Computed values

According to r2SCAN, the Ag_Cu-C_i pair in cubic Cu (copper) (Fm-3m) (108-site supercell, 4.04 Å apart, sharing 1 host neighbour, C beside 6 Cu) has a V_rel(pair) − ΣV_rel(isolated defects) of -0.2 Å3, a maximum host-atom displacement of 0.14 Å, a q_Bader(Ag) of -0.18 e, a minimum Ag-Cu distance of 2.55 Å, a displacement of Ag from the ideal lattice site of 0.02 Å and a q_Bader(C) of -0.93 e. At the r2SCAN level, the W_Al-N_i pair in cubic Al (aluminum) (Fm-3m) (108-site supercell, 4.29 Å apart, sharing 1 host neighbour, N beside 4 Al) shows a V_rel(pair) − ΣV_rel(isolated defects) of 0.4 Å3, a maximum host-atom displacement of 0.16 Å, a q_Bader(W) of -4.03 e, a minimum W-Al distance of 2.69 Å, a displacement of W from the ideal lattice site of 0.01 Å and a q_Bader(N) of -2.47 e. According to r2SCAN, the Al-O pair (Al on Mo's site and interstitial O) in Mo (Im-3m) (108-site supercell, 2.57 Å apart, sharing 2 host neighbours, O beside 5 Mo) has a V_rel(pair) − ΣV_rel(isolated defects) of 0.5 Å3, a maximum host-atom displacement of 0.35 Å, a q_Bader(Al) of 1.06 e, a minimum Al-Mo distance of 2.70 Å, a displacement of Al from the ideal lattice site of 0.11 Å and a q_Bader(O) of -1.28 e. At the r2SCAN level, the H-H pair (interstitial H) in Ru (P63/mmc) (96-site supercell, 3.47 Å apart, sharing 1 host neighbour, each H beside 6 Ru) shows a V_rel(pair) − ΣV_rel(isolated defects) of -0.1 Å3, a maximum host-atom displacement of 0.04 Å, a q_Bader(H) of -0.20 e and a minimum H-Ru distance of 1.92 Å. According to r2SCAN, the substitutional Ti-Ti pair on Ir sites in cubic Ir (iridium) (Fm-3m) (108-site supercell, 2.86 Å apart, on lattice sites 2.72 Å apart, sharing 4 host neighbours) has a V_rel(pair) − ΣV_rel(isolated defects) of 0.4 Å3, a maximum host-atom displacement of 0.03 Å, a q_Bader(Ti) of 1.55 e, a minimum Ti-Ir distance of 2.65 Å and a displacement of Ti from the ideal lattice site of 0.07 Å. At the r2SCAN level, the N-O pair (interstitial N and interstitial O) in Rh (Fm-3m) (108-site supercell, 3.20 Å apart, sharing no host neighbours, N beside 4 Rh, O beside 4 Rh) shows a V_rel(pair) − ΣV_rel(isolated defects) of 2.3 Å3, a maximum host-atom displacement of 0.28 Å, a q_Bader(N) of -0.78 e, a minimum N-Rh distance of 1.86 Å, a q_Bader(O) of -0.85 e and a minimum O-Rh distance of 1.91 Å.